DFT results

Q: What does r2SCAN, from the optical spectrum give for TlBa2TeO6 (R-3)?
A: The free-carrier plasma energy is 1.67 eV.

Q: What does PBEsol, from the optical spectrum give for Ca2Cu3ZnSi4 (P-4m2) (wavelength: 555, thickness: 10)?
A: The free-carrier plasma energy is 5.09 eV.

Q: What does PBEsol, from the optical spectrum give for Ba2BiPtO6 (Fm-3m) (wavelength: 633, thickness: 200)?
A: The free-carrier plasma energy is 2.61 eV.

Q: What does r2SCAN+rVV10, from the optical spectrum give for MgRu6P4 (P-6m2)?
A: The free-carrier plasma energy is 3.33 eV.

Q: What does r2SCAN, from the optical spectrum give for C15 ThRu2?
A: The free-carrier plasma energy is 3.01 eV.

Q: What does r2SCAN, from the optical spectrum give for Y2AlGe2 (P4/mbm)?
A: The free-carrier plasma energy is 3.23 eV.

Q: What does r2SCAN, from the optical spectrum give for SrAl6Si4 (R-3c)?
A: The free-carrier plasma energy is 4.31 eV.

Q: What does r2SCAN+rVV10, from the optical spectrum give for PdTe4Se3 (R-3m)?
A: The free-carrier plasma energy is 6.41 eV.

Task: estimate the r2SCAN, from the optical spectrum result for Li2Mg4Hf9N14 (P-3m1) (wavelength: 633, thickness: 10).
Answer: free-carrier plasma energy 3.58 eV

Task: estimate the r2SCAN, from the optical spectrum result for TaRh2B2 (P3_1) (wavelength: 633, thickness: 10).
Answer: free-carrier plasma energy 1.76 eV

Task: estimate the r2SCAN, from the optical spectrum result for Pd2B (Pnnm).
Answer: free-carrier plasma energy 5.82 eV

Q: What does r2SCAN, from the optical spectrum give for BaMg2In2 (I4/mmm)?
A: The free-carrier plasma energy is 4.59 eV.

Q: What does PBE, from the optical spectrum give for KPd2Si2 (I4/mmm) (wavelength: 633, thickness: 10)?
A: The free-carrier plasma energy is 5.33 eV.

Task: estimate the r2SCAN, from the optical spectrum result for BaAcGaSi3 (P3m1).
Answer: free-carrier plasma energy 3.55 eV

Task: estimate the PBE, from the optical spectrum result for Y3CuC4 (Immm) (wavelength: 633, thickness: 10).
Answer: free-carrier plasma energy 3.05 eV

Q: What does r2SCAN, from the optical spectrum give for Hf3N2S (P-6m2) (wavelength: 633, thickness: 10)?
A: The free-carrier plasma energy is 3.15 eV.

Q: What does PBEsol, from the optical spectrum give for CaCuSb2 (P4/nmm) (wavelength: 633, thickness: 10)?
A: The free-carrier plasma energy is 4.88 eV.

Q: What does r2SCAN, from the optical spectrum give for SrMgBiSb (P4/nmm)?
A: The free-carrier plasma energy is 4.72 eV.

Q: What does r2SCAN, from the optical spectrum give for Pa14Ni8Cu42Al (P-6) (wavelength: 633, thickness: 10)?
A: The free-carrier plasma energy is 0.96 eV.

Q: What does PBE, from the optical spectrum give for LuPdCd (P-62m) (wavelength: 633, thickness: 10)?
A: The free-carrier plasma energy is 3.63 eV.

Q: What does r2SCAN, from the optical spectrum give for orthorhombic SrNbO3?
A: The free-carrier plasma energy is 4.66 eV.

Task: estimate the r2SCAN, from the optical spectrum result for CaGaGe (P-6m2).
Answer: free-carrier plasma energy 4.72 eV

Task: estimate the r2SCAN, from the optical spectrum result for LiN (Immm).
Answer: free-carrier plasma energy 3.82 eV

Q: What does r2SCAN, from the optical spectrum give for BaW2P2 (I4/mmm)?
A: The free-carrier plasma energy is 3.00 eV.